According to r²SCAN+U shifted to the HSE06 gap, Ba2Ni7F18 (P-1) has a refractive index at 589 nm in a direction 37° from the b axis of 1.56, a 589 nm refractive index for polarization 60° off the c-axis of 1.57 and a refractive index at 589 nm for light polarized at 31° to a of 1.58.

At the r2SCAN level, V4SiC3 (P63/mmc) shows a shear modulus G of 154 GPa, a modulus of elasticity of 384 GPa, a Poisson ratio of 0.25, a density of 5.52 g/cc, a hydrostatic bulk modulus of 253 GPa and an A^U of 0.14.